DFT results

Crystal	System	Theory	Remark	ΔE_form with H₂O, CH₄ and H₂ gases as the energy reference [eV]
HCOO adsorbed on Ir(111) precovered with 2.5 Me-amd per nm²	1.61 nm² cell, Me-amd: N,N'-dimethylacetamidinate	RPBE//rev-vdW-DF2	the same calculation in rev-vdW-DF2 missed its lab check on clean surfaces	2.16